Simulation summary

Within revTPSS, the P<sub>O</sub> defect (site 1 of 2) in HfZrGe<sub>2</sub>O<sub>8</sub> [I-4, No. 82] (1 of 16 replaced) is found to have a net spin moment of the cell of 1 μB and a largest spin moment on one atom of 0.123 μB.
A two-dimensional structure of H<sub>2</sub>ZnO<sub>2</sub> [P-3m1, No. 164] (number of layers: 1) was studied in PBE+D3(BJ), where its cleavage energy equals 0.57 J/m2.
Within DFT-r2SCAN, the hafnium silicate(110) surface [F-43m, No. 216] (8.7 Å thick film) is found to have an ionization potential of 6.02 eV.
Within DFT-PBE, the Br<sub>Cl</sub><sup>×</sup> defect in a sheet of Ti<sub>2</sub>N<sub>2</sub>ClBr (simulation box of 24 atoms) (remark: doubtful) is found to have an ionization potential of 6.20 eV.
Within DFT (LDA), a two-dimensional structure of W<sub>2</sub>MoS<sub>5</sub>Se [Cm, No. 8] (number of layers: 1) (remark: doubtful) is found to have an electron affinity of 4.08 eV.
the LaCo<sub>2</sub>B<sub>2</sub>(100) surface [I4/mmm, No. 139] (7.1 Å thick film) was studied in DFT-PBEsol, where its work function equals 3.91 eV.
Within DFT-r2SCAN, the In<sub>Ga</sub> defect (9-fold site) in Ti<sub>5</sub>Ga<sub>4</sub> [P6<sub>3</sub>/mcm, No. 193] (1 of 16 replaced) is found to have a substitution energy of 0.54 eV.
Within DFT-PBEsol, GaVC2 [P3m1] is found to have an elastic constant C33 of 109.7 GPa and an elastic constant C44 of 33.15 GPa.
When SiO2 (P3221) is measured, the band gap is 9.0 eV (quartz, approximate). Within DFT-PBE, low quartz (silica) is found to have a calculated band gap of 5.61 eV.
Zn substituting for Ga (2-fold site) in PdGa5 [I4/mcm] (1 in 20) was studied in DFT-r2SCAN, where its lattice constant a equals 6.395 Å, its lattice constant c equals 9.957 Å, its mean distance from the doped site to its 2 nearest neighbours equals 2.511 Å and its change in volume per atom equals -0.665 %.
Within PET-MAD-S 1.6 (machine-learned potential), Ti<sub>12</sub>In<sub>2</sub>GaSn [P-6m2, No. 187] is found to have an elastic constant C44 of 50.64 GPa and a highest zone-centre vibration of the computed cell of 276.8 cm⁻¹.
The N<sub>C</sub> defect in TiNbC<sub>2</sub> [R-3m, No. 166] (1 of 14 replaced) was studied in DFT-r2SCAN, where its substitution energy equals -1.50 eV.
The (110) surface of Heusler MnNi2Sn [Fm-3m] (6.3 Å film) was studied in DFT-PBE, where its magnetic moment equals 1.13 μB/atom.
the δ′-LiAl<sub>3</sub>(111) surface (16.3 Å thick film) was studied in DFT-r2SCAN, where its work function equals 3.91 eV.
Within PBE+D3(BJ), a two-dimensional structure of SnPtS<sub>4</sub> [C2/m, No. 12] (number of layers: 2) is found to have a mean distance to the nearest neighbour of 2.427 Å, a height between the outermost atoms of 8.277 Å and a mean spacing of the layers of 5.452 Å.
The Hf<sub>Si</sub><sup>×</sup> defect (site 1 of 2) in HfZrSi<sub>2</sub>O<sub>8</sub> [I-4, No. 82] (24-atom supercell, elemental reference states) was studied in DFT-PBE, where its formation energy equals -1.20 eV.